First-principles data

Pd(111) contact to Cr2O3(0001) by r²SCAN+rVV10 with HSE06 band edges (remark: this method failed a lab check: a barrier's change between two metals on one substrate) -> n-type SBH 2.33 eV, p-type SBH 2.22 eV
TaC(100) contact to single-layer ZrS3 by r²SCAN+rVV10 with HSE06 band edges (remark: this method failed a lab check: a barrier's change between two contacts, against spectra) -> n-type SBH -0.00308 eV, p-type SBH 2.03 eV
Ag(111) on SrF2(111) (fluorite structure) by r²SCAN+rVV10 with HSE06 band edges -> n-type SBH 3.48 eV
TaO2(110) contact to BaTe2(100) by r²SCAN+rVV10 with HSE06 band edges (remark: this method failed a lab check: a barrier's change between two metals on one substrate) -> n-type SBH 0.591 eV, p-type SBH 0.488 eV
P63/mcm Hf5Ge3(0001) on Fm-3m CaF2(111) by r²SCAN+rVV10 with HSE06 band edges (remark: this method failed a lab check: a barrier's change between two metals on one substrate) -> n-type SBH 1.72 eV, p-type SBH 7.77 eV
hexagonal La(0001) contact to SrIn2P2(0001) by r²SCAN+rVV10 with HSE06 band edges (remark: this method failed a lab check: a barrier's change between two metals on one substrate) -> n-type SBH 0.638 eV, p-type SBH 0.364 eV
SmRh(110) contact to orthorhombic BiVO4(010) by r²SCAN+rVV10 with HSE06 band edges (remark: this method failed a lab check: a barrier's change between two metals on one substrate; 4f levels left out) -> n-type SBH 0.529 eV, p-type SBH 3.02 eV
P63/mcm Hf5Si3(10-10) on P63mc GaN(11-20) by r²SCAN+rVV10 with HSE06 band edges (remark: this method failed a lab check: a barrier's change between two metals on one substrate) -> n-type SBH 1.02 eV, p-type SBH 2.18 eV
Ru contact on AlP(110) by r²SCAN with HSE06 band edges (remark: this method failed a lab check: a barrier's change between two contacts on one III–V crystal; this method failed a lab check: a barrier's change between two nitrides or other such compounds on Si or Ge) -> n-type SBH 0.600 eV, p-type SBH 1.66 eV
K(110) contact to NiSi3P4(102) by r²SCAN+rVV10 with HSE06 band edges (remark: this method failed a lab check: a barrier's change between two metals on one substrate) -> n-type SBH 0.581 eV, p-type SBH 0.331 eV
K contact on CdTe(110) by r²SCAN with HSE06 band edges (remark: this method failed a lab check: a barrier's change between two contacts on one III–V crystal; this method failed a lab check: a barrier's change between two nitrides or other such compounds on Si or Ge) -> n-type SBH -0.464 eV, p-type SBH 1.71 eV
Ag(111) on a PbWO4(001) substrate by r²SCAN+rVV10 with HSE06 band edges -> n-type SBH 1.13 eV
Pm-3m Pd3Sn(100) on Fm-3m RbF(100) by r²SCAN+rVV10 with HSE06 band edges (remark: this method failed a lab check: a barrier's change between two metals on one substrate) -> n-type SBH 3.40 eV, p-type SBH 4.34 eV
PdTe2 contact to single-layer ZrNCl by r²SCAN+rVV10 with HSE06 band edges (remark: this method failed a lab check: a barrier's change between two contacts, against spectra) -> n-type SBH 0.286 eV, p-type SBH 2.60 eV
ScAl3(100) contact to TiO2(100) [P42/mnm] by r²SCAN+rVV10 with HSE06 band edges (remark: this method failed a lab check: a barrier's change between two metals on one substrate) -> n-type SBH 0.466 eV, p-type SBH 2.91 eV
Zr2InN(0001) contact to BaAu2O4(110) by r²SCAN+rVV10 with HSE06 band edges (remark: this method failed a lab check: a barrier's change between two metals on one substrate) -> n-type SBH 0.461 eV, p-type SBH 2.54 eV
monolayer TiS3 on Mo(110) by r²SCAN+rVV10 with HSE06 band edges (remark: the sheet didn't stay whole; this method failed a lab check: a barrier's change between two contacts, against spectra) -> n-type SBH -0.0743 eV, p-type SBH 1.19 eV
Ag(111) contact to SiO2(001) [P43212], coincidence cell 2 by r²SCAN+rVV10 with HSE06 band edges (remark: this method failed a lab check: a barrier's change between two metals on one substrate) -> n-type SBH 3.41 eV, p-type SBH 4.18 eV [experiment: Ag on SiO2 (amorphous): Schottky barrier for electrons = 4.15 eV (film, zero oxide field, internal photoemission)]
Fm-3m Au(100) on C2/m SrBi2O4(100) by r²SCAN+rVV10 with HSE06 band edges (remark: this method failed a lab check: a barrier's change between two metals on one substrate) -> n-type SBH 1.80 eV, p-type SBH 1.74 eV
Zr(10-10) contact to MgO(100), coincidence cell 2 by r²SCAN+rVV10 with HSE06 band edges (remark: this method failed a lab check: a barrier's change between two metals on one substrate) -> n-type SBH 1.95 eV, p-type SBH 4.75 eV
Al(111) contact to KPrS2(0001) by r²SCAN+rVV10 with HSE06 band edges (remark: this method failed a lab check: a barrier's change between two metals on one substrate; 4f levels left out) -> n-type SBH 2.77 eV, p-type SBH 0.306 eV
Fm-3m Co2MnGa(100) on I4/mmm Ba2ZnN2(001) by r²SCAN+rVV10 with HSE06 band edges (remark: this method failed a lab check: a barrier's change between two metals on one substrate) -> n-type SBH 0.904 eV, p-type SBH 0.279 eV
PdGa(100) contact to Ge2ON2(010) by r²SCAN+rVV10 with HSE06 band edges (remark: this method failed a lab check: a barrier's change between two metals on one substrate) -> n-type SBH 2.11 eV, p-type SBH 2.35 eV
Gd2BiO2(103) contact to RbDyS2(10-14) by r²SCAN+rVV10 with HSE06 band edges (remark: this method failed a lab check: a barrier's change between two metals on one substrate; 4f levels left out) -> n-type SBH 0.377 eV, p-type SBH 2.76 eV
LiPd(10-11) contact to YVO4(100) by r²SCAN+rVV10 with HSE06 band edges (remark: this method failed a lab check: a barrier's change between two metals on one substrate) -> n-type SBH 0.329 eV, p-type SBH 4.13 eV
Pd(100) contact to ZnIn2Te4(001), coincidence cell 2 by r²SCAN+rVV10 with HSE06 band edges (remark: this method failed a lab check: a barrier's change between two metals on one substrate) -> n-type SBH 0.948 eV, p-type SBH 0.499 eV
TiN(100) contact to PtGeSe(010) by r²SCAN+rVV10 with HSE06 band edges (remark: this method failed a lab check: a barrier's change between two metals on one substrate) -> n-type SBH 0.256 eV, p-type SBH 0.641 eV
P63/mmc C(0001) on R-3c In5Cl9(11-20) by r²SCAN+rVV10 with HSE06 band edges (remark: this method failed a lab check: a barrier's change between two metals on one substrate) -> n-type SBH 0.938 eV, p-type SBH 2.74 eV
Os contact on CdS(000-1) by r²SCAN with HSE06 band edges (remark: this method failed a lab check: a barrier's change between two contacts on one III–V crystal; this method failed a lab check: a barrier's change between two nitrides or other such compounds on Si or Ge) -> n-type SBH 0.587 eV, p-type SBH 1.58 eV [experiment: Os on CdS: Schottky barrier for electrons = 0.53 eV (300 K, n-type, highest reported value)]
WSi2 contact on BAs(001) by r²SCAN with HSE06 band edges (remark: this method failed a lab check: a barrier's change between two contacts on one III–V crystal; this method failed a lab check: a barrier's change between two nitrides or other such compounds on Si or Ge) -> n-type SBH 1.61 eV, p-type SBH 0.149 eV
Ir3Ge7(110) contact to cubic CdS(110) by r²SCAN+rVV10 with HSE06 band edges (remark: this method failed a lab check: a barrier's change between two metals on one substrate) -> n-type SBH 0.169 eV, p-type SBH 1.94 eV
YZn(111) contact to SnS2(0001) by r²SCAN+rVV10 with HSE06 band edges (remark: this method failed a lab check: a barrier's change between two metals on one substrate) -> n-type SBH 0.200 eV, p-type SBH 2.08 eV